DFT results

Compound, System, Functional, Remark, "Al 2p3/2 binding energy (referenced to the vacuum level of the adsorbate-free surface, calibrated to one measured line) [eV]"
amorphous Al2O3 surface at a coverage of 7.2 OH per nm², "surface Al atom (bonded to 5 O, and to S of the adsorbate; 2.0 Å below the adsorbate-free surface's top heavy atom) beside intact adsorbed MeSH, coverage 0.90 per nm²", r2SCAN ΔSCF on r2SCAN+rVV10 geometries, "its lab check passed, but had no case like this; one small patch, and a learned potential made the glass; the surface is metastable, as it has a lower form; its calibration, in a metal, may not carry over", 79.82
clean AlN(10-10) slab, "surface Al atom (bonded to 3 N, and to F of the adsorbate; 0.1 Å below the adsorbate-free surface's top heavy atom) beside intact adsorbed SF6, coverage 1.08 per nm²", r2SCAN ΔSCF on r2SCAN+rVV10 geometries, "its lab check passed, but had no case like this; its calibration, in a metal, may not carry over; at best metastable, as a reacted form is lower", 78.44